First-principles data

1. free-standing cubic (P-43m) ZrO2(111) slab with 5 cation layers, in-plane lattice relaxed, with areas as cut, bare, held to its symmetry: r2SCAN+rVV10 (remark: not checked against measurements; keeps its phase only while its symmetry is held) lower principal in-plane strain from the bulk's lattice (positive if tensile) -2.59 %, higher principal in-plane strain from the bulk's lattice (positive if tensile) -2.59 %, energy gained by relaxing the in-plane lattice 38.7 meV per cation
2. a free-standing (011) film of 8 cation layers cut from polar orthorhombic (Pca21) Hf0.5Zr0.5O2, polar axis c, Hf and Zr in alternate planes, in-plane lattice relaxed, with areas as cut, bare, faces named by its polarization as cut: r2SCAN+rVV10 (remark: not checked against measurements; the film left that phase as it relaxed, and what it became depends on the search) lower principal in-plane strain from the bulk's lattice (positive if tensile) -5.31 %, higher principal in-plane strain from the bulk's lattice (positive if tensile) 2.78 %, energy gained by relaxing the in-plane lattice 97.5 meV per cation